With optPBE-vdW, we obtain for NbFeNiSi2 (space group I-4m2) a formation energy of -0.42 eV/atom.
With MACE-MPA-0 (machine-learned potential), we obtain for LaAu2AgZn2 (space group P-3m1, #164) a formation energy of -0.48 eV/atom.
Calculations on Mg2Nb2O7 (space group C2/m) with DFT-PBEsol yield a formation energy of -2.74 eV/atom.
With SevenNet-l3i5 (machine-learned potential), we obtain for Ti3Ir2PdAl3 (space group P-62m, #189) a formation energy of -0.85 eV/atom.
With WC, we obtain for TaV5C3 (space group R3, #146) (remark: doubtful: it includes the strain energy of another functional's geometry) a formation energy of -0.54 eV/atom.
With PET-OMAD-S (machine-learned potential), we obtain for BaAlAgGe2 (space group I-4m2) a formation energy of -0.40 eV/atom.
Calculations on Ca3CuSn2 (space group P4/mmm) with DFT (r2SCAN) yield a formation energy of -0.46 eV/atom.
With DFT-PBEsol, we obtain for Sn4O2F2IBr (space group Cmm2, #35) a formation energy of -1.46 eV/atom.